Simulation summary

## rutile titanium dioxide, rhenium-on-titanium substitution, total spin moment of 0 μB in the +3 charge state and 1 μB in the +2 charge state
HISS results
remark: depends on the cell's size; the host also self-traps holes; such barriers missed their lab check, and real ones can be far lower
classical capture barrier from the configuration-coordinate curves (hole capture at charge +2): 0.23 eV
Marcus capture barrier (hole capture at charge +2): 0.23 eV

## [Ce(C2H3O3)(H2O)7]²⁺ complex in water, dodecahedral, doublet, ligand bound by 1 carboxyl O, protonated at alcohol O; ligand, in any protonation state: glycolate
B3LYP-D4/C-PCM with no outer waters results
bond length from Ce to the ligand's carboxyl O: 2.448 Å
shortest bond length from Ce to water: 2.561 Å
longest bond length from Ce to water: 2.612 Å

## silicon, zinc-arsenic pair (Zn(Si)–As(Si)), total spin moment of 1 μB in the 0 charge state and 0 μB in the -1 charge state
HISS results
remark: this method missed its lab check
transition level above valence band (0/-1): 0.47 eV
transition level below conduction band (0/-1): 0.95 eV

## α-cristobalite SiO2(101) with 4.9 single silanols per nm², band of the symmetric Al-O stretch of OH bonded to Al (mixed with the Al-O stretch of O bonded to Al and Si; bend of OH bonded to Al; one mode per cell) at the reacting site before the step Al-O-H* + Hf(NMe2)4 → Al-O-Hf(NMe2)3* + HNMe2 (earlier: AlMe3 monomer binds at O-H and loses Me as CH4, then H2O replaces the grafted group's Me with OH, releasing CH4 (twice)), 1.6 nm² cell
rev-vdW-DF2 results
mean length of the stretching bonds: 1.740 Å

## HZO (Pc, No. 7), yttrium-lanthanum pair (Y(Hf)–La(Hf)), chemically ordered alloy, most stable configuration at every charge state
DFT-r2SCAN results
remark: the pair may not be bound; its two charges lie on unlike sites or axes; not checked against measurements
transition level above valence band (0/-2): 0.36 eV
pressure coefficient of the transition level's height above the valence band (0/-2): 9 meV/GPa
pressure coefficient of the transition level's depth below the conduction band (0/-2): 4 meV/GPa

## Sc-substituted Ru(10-10) (one host atom replaced in the top layer)
BEEF-vdW on rescaled rev-vdW-DF2 geometries results
remark: the same calculation in rev-vdW-DF2 missed its lab check on pure metals
substitution energy (Sc taken from solid Sc, Ru returned to solid Ru): -1.86 eV
segregation energy (from the like site 4.6 Å deep, negative if this site is favored): -1.45 eV

## Pt at the Cu(111)‖3C-SiC(111) coincidence interface, SiC being Si-terminated, solute occupying the most compressed Cu site, one per 0.72 nm², surface cells matched 13:9, rotated by 13.9°, SiC strained -1.4% and -1.4%
DFT-r2SCAN results
remark: not checked against measurements; an idealized interface, with no sites tried inside the SiC
segregation energy from a substitutional site in bulk Cu (negative if bound): -0.02 eV

## 2H-MoS2:V (P63/mmc, [V] = 5.8×10²⁰ cm⁻³, 3.12% of Mo sites), bulk layered host at its undoped r2SCAN+rVV10 lattice constants, regularly spaced neutral dopants, without spin-orbit effects
HSE06 on r²SCAN+rVV10 geometries results
remark: this method missed its lab check
computed change in the band gap on doping (between the host-like band edges): -0.095 eV